First-principles data

## elementary step CFO* + * → CF* + O* on Rh(100)
harmonic transition-state theory on r2SCAN+rVV10//rev-vdW-DF2 results
remark: the same calculation in rev-vdW-DF2 missed its lab check on barriers
log10 of the forward rate constant in s⁻¹ at 200 °C: 1.0
log10 of the forward rate constant in s⁻¹ at 300 °C: 3.1
log10 of the forward rate constant in s⁻¹ at 400 °C: 4.6
log10 of the reverse rate coefficient in s⁻¹ per surface site at 300 °C, for unit coverages of the reacting species: 1.0

## the reaction Ru(cymene)* → Ru(cyclo[C(CH(CH2)(CH3))CHCHC(CH3)CHCH])* + H* on Ru(10-15), cymene: p-cymene
harmonic transition-state theory on RPBE//rev-vdW-DF2 results
remark: an adsorbate's ring lies on the surface, and has nearly left its metal
log10 of the forward rate constant in s⁻¹ at 200 °C: 11.0
log10 of the forward rate constant in s⁻¹ at 300 °C: 11.3
log10 of the forward rate constant in s⁻¹ at 400 °C: 11.6

## the reaction Cu(dmap)2* → Cu(dmap)* + dmap* on Al/Cu-terminated θ-CuAl2(101), dmap: 1-dimethylamino-2-propoxide
harmonic transition-state theory on optB88-vdW//rev-vdW-DF2 results
remark: the same calculation in rev-vdW-DF2 missed its lab check on barriers; a bond is so stretched that an adsorbate may be little more than its pieces; it probably has a faster way to split
log10 of the forward rate constant in s⁻¹ at 200 °C: 9.9
log10 of the forward rate constant in s⁻¹ at 300 °C: 10.3
log10 of the forward rate constant in s⁻¹ at 400 °C: 10.6

## the reaction CH3OH* → CH2OH* + H* on Al-terminated NiAl(100)
harmonic transition-state theory on optB88-vdW//rev-vdW-DF2 results
remark: the same calculation in rev-vdW-DF2 missed its lab check on barriers
log10 of the forward rate constant in s⁻¹ at 200 °C: 0.3
log10 of the forward rate constant in s⁻¹ at 300 °C: 2.3
log10 of the forward rate constant in s⁻¹ at 400 °C: 3.7
log10 of the reverse rate coefficient in s⁻¹ per surface site at 300 °C, for unit coverages of the reacting species: -4.2
log10 of the probability of reaction per surface impingement from the gas at 300 °C: -5.0

## the reaction Ir(MeCp)(chd)* → Ir(MeCp)* + chd* on Ir(111) precovered with 3.7 NH per nm², 1.61 nm² cell, chd: 1,3-cyclohexadiene
harmonic transition-state theory on rev-vdW-DF2 results
remark: this method missed its lab check on clean surfaces' barriers; the layer has a lower arrangement that the search missed; the search may have missed a lower arrangement of the layer; the path may rise further; only an estimate, as no saddle converged; may be too fast, as any rise to the separated fragments isn't counted
log10 of the forward rate constant in s⁻¹ at 200 °C: 2.0
log10 of the forward rate constant in s⁻¹ at 300 °C: 3.9
log10 of the forward rate constant in s⁻¹ at 400 °C: 5.3
log10(sr) at 300 °C, with sr the reactive sticking coefficient without blocking by the layer: -6.0

## the reaction SiBrCl2* → SiBrCl* + Cl* on Si-terminated ZrSi2(021) (axes c < a < b)
harmonic transition-state theory on r2SCAN+rVV10//rev-vdW-DF2 results
remark: the same calculation in rev-vdW-DF2 missed its lab check on barriers; the barrier may be too low, as DFT didn't follow the whole path
log10 of the forward rate constant in s⁻¹ at 200 °C: 8.1
log10 of the forward rate constant in s⁻¹ at 300 °C: 8.8
log10 of the forward rate constant in s⁻¹ at 400 °C: 9.4
log10 of the reverse rate coefficient in s⁻¹ per surface site at 300 °C, for unit coverages of the reacting species: 2.3

## CH₄* → CH₃* + H* on D0₂₃-ZrAl₃(110), Al-terminated
harmonic transition-state theory on RPBE//rev-vdW-DF2 results
log10 of the forward rate constant in s⁻¹ at 200 °C: -4.1
log10 of the forward rate constant in s⁻¹ at 300 °C: -1.5
log10 of the forward rate constant in s⁻¹ at 400 °C: 0.3
log10 of the reverse rate coefficient in s⁻¹ per surface site at 300 °C, for unit coverages of the reacting species: 2.3
log10 of the probability of reaction per surface impingement from the gas at 300 °C: -14.4

## the reaction MoO2Br2* → MoOBr2* + O* on Mo(321) precovered with 10.8 O per nm², 1.11 nm² cell
harmonic transition-state theory on RPBE//rev-vdW-DF2 results
remark: the layer rearranges into a higher form than its reference, and a lower one may exist; the barrier may be too high, as the path starts above the reactants' lowest state; the saddle has no imaginary mode on a rigid slab; the surface itself rearranges; may be too fast, as any rise to the separated fragments isn't counted
log10 of the forward rate constant in s⁻¹ at 200 °C: 3.2
log10 of the forward rate constant in s⁻¹ at 300 °C: 4.8
log10 of the forward rate constant in s⁻¹ at 400 °C: 5.9

## the reaction Al(hfac)(CH3)2* → Al(hfac)(CH3)* + CH3* on Al/Cu-terminated η2-CuAl(001) (axes b < c < a), hfac: hexafluoroacetylacetonate
harmonic transition-state theory on optB88-vdW//rev-vdW-DF2 results
remark: the same calculation in rev-vdW-DF2 missed its lab check on barriers
log10 of the forward rate constant in s⁻¹ at 200 °C: 6.5
log10 of the forward rate constant in s⁻¹ at 300 °C: 7.6
log10 of the forward rate constant in s⁻¹ at 400 °C: 8.4
log10 of the reverse rate coefficient in s⁻¹ per surface site at 300 °C, for unit coverages of the reacting species: 1.6
log10 of the probability of reaction per surface impingement from the gas at 300 °C: 0.0

## HfI₂* → HfI* + I* on Hf/N-terminated HfN(100)
harmonic transition-state theory on rev-vdW-DF2 results
remark: this method missed its lab check on barriers; the saddle has no imaginary mode on a rigid slab
log10 of the forward rate constant in s⁻¹ at 200 °C: 3.5
log10 of the forward rate constant in s⁻¹ at 300 °C: 5.1
log10 of the forward rate constant in s⁻¹ at 400 °C: 6.2
log10 of the reverse rate coefficient in s⁻¹ per surface site at 300 °C, for unit coverages of the reacting species: 11.1

## reaction AlH3(N(CH3)3)* → AlH3* + N(CH3)3* on Al-terminated Al3Ti(110) precovered with 17.9 Ti per nm², surface cell area 1.4 nm²
harmonic transition-state theory on rev-vdW-DF2 results
remark: this method missed its lab check on clean surfaces' barriers; the program warned about an electronic state; an adsorbed state may be short-lived; it may split as it lands; the surface itself rearranges; may be too fast, as any rise to the separated fragments isn't counted; further bonds break past the saddle
log10 of the forward rate constant in s⁻¹ at 200 °C: 5.5
log10 of the forward rate constant in s⁻¹ at 300 °C: 7.0
log10 of the forward rate constant in s⁻¹ at 400 °C: 8.1

## formation of Mo(CO)₂* and N* from MoN(CO)₂* on the Mo/N-terminated β-Mo₂N(001) slab
harmonic transition-state theory on r2SCAN+rVV10//rev-vdW-DF2 results
remark: the same calculation in rev-vdW-DF2 missed its lab check on barriers
log10 of the forward rate constant in s⁻¹ at 200 °C: 4.8
log10 of the forward rate constant in s⁻¹ at 300 °C: 6.3
log10 of the forward rate constant in s⁻¹ at 400 °C: 7.4